formula	system	theory	remark	result
amorphous Al2O3 with 7.2 OH per nm²	reaction Mo(C6H6)2 → Mo(C6H6)* + C6H6 at a full inhibitor layer of (dimethylamino)trimethylsilane (bound by SiMe3(NMe2) + H* → SiC3H9* + C2H7N; 2.7 per nm²), less one molecule per cell,, 1.11 nm² cell, gas at 10 Pa	transition-state theory on HSE06-D3(BJ)//r2SCAN+rVV10	not checked against measurements; from a constrained structure, not a true saddle; one patch of a glass that a learned potential made; the slab has a lower form; the true top may be higher; with estimated vibrations	Arrhenius activation energy of the reaction from the adsorbed state (250 °C) 1.45 eV; log10 of the rate constant of the reaction from the adsorbed state in s⁻¹ (250 °C) -0.5
clean Cu(111)	reaction Ru(dmbd)(CO)3 → Ru(dmbd)(CO)2* + CO* (Ru(dmbd)(CO)3 = tricarbonyl(2,3-dimethylbutadiene)ruthenium) at a full inhibitor layer of ethanol (bound by EtOH → C2H5O* + ½ H2; 4.7 per nm²), A = 1.48 nm², P = 10 Pa	transition-state theory on optB88-vdW//r2SCAN+rVV10	not checked against measurements; from a constrained structure, not a true saddle; the inhibitors move aside, over an unknown barrier; with estimated vibrations	Arrhenius activation energy of the reaction from the adsorbed state (250 °C) 1.16 eV; log10 of the rate constant of the reaction from the adsorbed state in s⁻¹ (250 °C) -0.1; log10 of the forward rate per site in s⁻¹, ignoring the reverse reaction (250 °C) -10.5
clean W(110)	reaction HfCl4 → HfCl3* + Cl* at a full inhibitor layer of p-toluidine (bound by toluidine → C7H8N* + ½ H2; 2.0 per nm²), A = 1.48 nm², P = 10 Pa	transition-state theory on rev-vdW-DF2//r2SCAN+rVV10	not checked against measurements; an unconfirmed saddle; with estimated vibrations	Arrhenius activation energy of the reaction from the adsorbed state (250 °C) 1.11 eV; log10 of the rate constant of the reaction from the adsorbed state in s⁻¹ (250 °C) 2.4; log10 of the reverse rate constant in s⁻¹ (250 °C) 7.8; log10 of the forward rate per site in s⁻¹, ignoring the reverse reaction (250 °C) -1.3
Si(100)-(2×1), with one H on each dimer atom	reaction Mo(MeCp)(CO)2(NO) → Mo(MeCp)(CO)(NO)* + CO (Mo(MeCp)(CO)2(NO) = dicarbonyl(methylcyclopentadienyl)(nitrosyl)molybdenum), 1.18 nm² cell, gas at 10 Pa	transition-state theory on ωB97M-V//r2SCAN+rVV10	r2SCAN+rVV10 missed its lab check on sticking probabilities	Arrhenius activation energy of the reaction from the adsorbed state (250 °C) 1.51 eV; log10 of the rate constant of the reaction from the adsorbed state in s⁻¹ (250 °C) -1.8; log10 of the reverse rate constant in s⁻¹ (250 °C) 1.6; log10 of the reaction probability per collision (250 °C) -13.8
amorphous HfO2 with 6.7 OH per 100 Å² of surface	reaction O-H* + Hf(NMe2)4 → O-Hf(NMe2)3* + HNMe2 (Hf(NMe2)4 = tetrakis(dimethylamido)hafnium) at a full inhibitor layer of trimethoxy(propyl)silane (bound by Si(nPr)(OMe)3 + H* → SiC5H13O2* + CH4O; 2.5 per nm²), A = 1.19 nm², P = 10 Pa	transition-state theory on ωB97M-V//r2SCAN+rVV10	not checked against measurements; an unconfirmed saddle; one patch of a glass that a learned potential made; with estimated vibrations	Arrhenius activation energy of the reaction from the adsorbed state (250 °C) 2.33 eV; log10 of the rate constant of the reaction from the adsorbed state in s⁻¹ (250 °C) -12.6; log10 of the reverse rate constant in s⁻¹ (250 °C) 3.4; log10 of the reaction probability per collision (250 °C) -25.2
amorphous SiO2 with 4.1 OH per 100 Å² of surface	reaction O-H* + WF6 → O-WF5* + HF at a full inhibitor layer of acetic acid (bound by AcOH + OH* → C2H3O2* + H2O; 3.4 per nm²), less one molecule per cell,, A = 1.45 nm², P = 10 Pa	transition-state theory on r2SCAN+rVV10	not checked against measurements; one patch of a glass that a learned potential made; the slab has a lower form; with estimated vibrations	Arrhenius activation energy of the reaction from the adsorbed state (400 °C) 0.70 eV; log10 of the prefactor of the reaction from the adsorbed state in s⁻¹ (400 °C) 11.9; log10 of the rate constant of the reaction from the adsorbed state in s⁻¹ (400 °C) 6.6; log10 of the reverse rate constant in s⁻¹ (400 °C) 7.2; log10 of the reaction probability per collision (400 °C) -6.9
hydroxylated monoclinic ZrO2(-111) facet bearing 4.5 bridging OH groups per square nanometer	reaction O-H* + Zr(NMe2)4 → O-Zr(NMe2)3* + HNMe2 (Zr(NMe2)4 = tetrakis(dimethylamido)zirconium), A = 1.33 nm², P = 10 Pa	transition-state theory on optB88-vdW//r2SCAN+rVV10	r2SCAN+rVV10 missed its lab check on sticking probabilities; a lower path may exist; includes a rearrangement of the surface	Arrhenius activation energy of the reaction from the adsorbed state (250 °C) 0.42 eV; log10 of the rate constant of the reaction from the adsorbed state in s⁻¹ (250 °C) 9.3
clean Ru(0001)	reaction Ru(tmm)(CO)3 → C7H5O3Ru* + H* (by C-H scission; Ru(tmm)(CO)3 = tricarbonyl(trimethylenemethane)ruthenium) at a full inhibitor layer of CF3COOH (bound by CF3COOH → C2O2F3* + ½ H2; 6.3 per nm²), less one molecule per cell,, A = 1.57 nm², P = 10 Pa	transition-state theory on optB88-vdW//r2SCAN+rVV10	not checked against measurements; from a constrained structure, not a true saddle; the inhibitors move aside, over an unknown barrier; the top may be a constrained point on the way into the layer; with estimated vibrations	Arrhenius activation energy of the reaction from the adsorbed state (250 °C) 2.31 eV; log10 of the rate constant of the reaction from the adsorbed state in s⁻¹ (250 °C) -10.2; log10 of the reverse rate constant in s⁻¹ (250 °C) -1.6; log10 of the reaction probability per collision (250 °C) -24.7
amorphous RuO2 film on Ru(0001) bearing 3.8 OH/nm² (model of the native oxide on Ru)	reaction O-H* + RuO4 → O-RuO3(OH)*, A = 1.57 nm², P = 10 Pa	transition-state theory on r2SCAN+rVV10	this method missed its lab check on sticking probabilities; a structure isn't fully relaxed; includes a rearrangement of the surface; its electronic state is in doubt; one patch of a glass that a learned potential made	Arrhenius activation energy of the reaction from the adsorbed state (250 °C) 0.61 eV; log10 of the prefactor of the reaction from the adsorbed state in s⁻¹ (250 °C) 13.1; log10 of the rate constant of the reaction from the adsorbed state in s⁻¹ (250 °C) 7.2; log10 of the forward rate per site in s⁻¹, ignoring the reverse reaction (250 °C) 4.3
amorphous Si3N4 with 4.3×10¹⁴ cm⁻² NH2 and 4.3×10¹⁴ cm⁻² NH	reaction Mo(C6H6)2 → Mo(C6H6)* + C6H6, A = 1.16 nm², P = 10 Pa	transition-state theory on r2SCAN+rVV10	this method missed its lab check on sticking probabilities; a lower path may exist; its edge-sharing tetrahedra may be unusually reactive; one patch of a glass that a learned potential made; the saddle may be that of another motion; the slab has a lower form	Arrhenius activation energy of the reaction from the adsorbed state (250 °C) 2.08 eV; log10 of the prefactor of the reaction from the adsorbed state in s⁻¹ (250 °C) 12.5; log10 of the rate constant of the reaction from the adsorbed state in s⁻¹ (250 °C) -7.5; log10 of the reverse rate constant in s⁻¹ (250 °C) 3.6
Ge(100)-(2×1), with one H on each dimer atom	reaction Ge-H* + GeH4 → Ge-GeH3* + H2, 1.28 nm² cell, gas at 10 Pa	transition-state theory on r2SCAN+rVV10	this method missed its lab check on sticking probabilities; other bonds change too	Arrhenius activation energy of the reaction from the adsorbed state (250 °C) 1.81 eV; log10 of the prefactor of the reaction from the adsorbed state in s⁻¹ (250 °C) 12.1; log10 of the rate constant of the reaction from the adsorbed state in s⁻¹ (250 °C) -5.3; log10 of the reverse rate constant in s⁻¹ (250 °C) -10.7; log10 of the reaction probability per collision (250 °C) -18.4
TiN(100) (clean surface)	reaction [C4H9S]* + Ru(PhEt)(Et-chd) → [C4H9S]Ru(PhEt)* + Et-chd (Ru(PhEt)(Et-chd) = (1-ethyl-1,4-cyclohexadiene)(ethylbenzene)ruthenium) at a full inhibitor layer of butanethiol (bound by BuSH → C4H9S* + ½ H2; 5.6 per nm²), A = 1.78 nm², P = 10 Pa	transition-state theory on r2SCAN+rVV10	not checked against measurements; from a constrained structure, not a true saddle; its electronic state is in doubt; the reference layer relaxed to a lower form; with estimated vibrations	Arrhenius activation energy of the reaction from the adsorbed state (250 °C) 6.41 eV; log10 of the prefactor of the reaction from the adsorbed state in s⁻¹ (250 °C) 13.9; log10 of the rate constant of the reaction from the adsorbed state in s⁻¹ (250 °C) -47.9; log10 of the reaction probability per collision (250 °C) -63.1
amorphous InGaZnO4 with 6.9 OH per 100 Å² of surface	reaction O-H* + Ru(EtCp)2 → O-Ru(EtCp)* + EtCpH (Ru(EtCp)2 = bis(ethylcyclopentadienyl)ruthenium) at a full inhibitor layer of butanethiol (bound by BuSH + OH* → C4H9S* + H2O; 5.2 per nm²), less one molecule per cell,, A = 1.16 nm², P = 10 Pa	transition-state theory on r2SCAN+rVV10	not checked against measurements; a higher saddle may lie on the way; a lower path may exist; a spectator ligand has slipped on or left its metal; one patch of a glass that a learned potential made; the reference layer relaxed to a lower form; the slab has a lower form; with estimated vibrations	Arrhenius activation energy of the reaction from the adsorbed state (250 °C) 4.19 eV; log10 of the prefactor of the reaction from the adsorbed state in s⁻¹ (250 °C) 12.7; log10 of the rate constant of the reaction from the adsorbed state in s⁻¹ (250 °C) -27.7; log10 of the reverse rate constant in s⁻¹ (250 °C) 10.0; log10 of the reaction probability per collision (250 °C) -40.3
clean Mo(110)	reaction [C2H5S]* + MoCl5 → Cl* + [C2H5S]MoCl4 at a full inhibitor layer of ethanethiol (bound by EtSH → C2H5S* + ½ H2; 5.9 per nm²), A = 1.54 nm², P = 10 Pa	transition-state theory on r2SCAN+rVV10	not checked against measurements; each molecule is taken to wait as the bound ion; from a constrained structure, not a true saddle; the adsorbed precursor is ionized, so this holds only at about one per cell; the products lie above the transition state; the top may be a constrained point on the way into the layer; with estimated vibrations	Arrhenius activation energy of the reaction from the adsorbed state (400 °C) 1.67 eV; log10 of the prefactor of the reaction from the adsorbed state in s⁻¹ (400 °C) 12.4; log10 of the rate constant of the reaction from the adsorbed state in s⁻¹ (400 °C) -0.2
AlN(0001), with NH2 on three in four of the top Al atoms and NH3 on the rest, carrying the product of N-H* + MoO2Cl2 → N-MoO2Cl* + HCl	reaction MoO2Cl* + H2 → MoHO2* + HCl, 1.00 nm² cell, gas at 10 Pa	transition-state theory on r2SCAN+rVV10	not checked against measurements; the polar slab has an unscreened field; the precursor's own reaction is doubtful; the reference surface relaxed to a lower form	Arrhenius activation energy of the reaction from the adsorbed state (250 °C) 1.47 eV; log10 of the prefactor of the reaction from the adsorbed state in s⁻¹ (250 °C) 9.3; log10 of the rate constant of the reaction from the adsorbed state in s⁻¹ (250 °C) -4.8; log10 of the reaction probability per collision (250 °C) -17.7